{"formula": "orthorhombic Ni₂MnScP₂", "sg": "Pmn2₁, orthorhombic", "xc": "SevenNet-0 (machine-learned potential)", "shear modulus (Hill average) [GPa]": 52.02, "Young's modulus (Hill average) [GPa]": 139.2}
{"formula": "triclinic Sn₃SeO₆", "sg": "P-1, triclinic", "case": "biaxially strained by +0.8% in the (001) plane", "xc": "rev-vdW-DF2", "lattice constant a [Å]": 5.661, "lattice constant b [Å]": 7.292, "lattice constant c [Å]": 8.180, "density [g/cm³]": 5.331, "mean distance to the nearest neighbour [Å]": 1.939, "shortest distance from Sn to its first shell of neighbours [Å]": 2.166}